Computed values

orthorhombic InScYN3 in #44; LDA (remark: doubtful: it includes the strain energy of another functional's geometry); relative energy taking the C2/m atomic ordering with 71% unlike-species pairs as zero: -14.85 meV/atom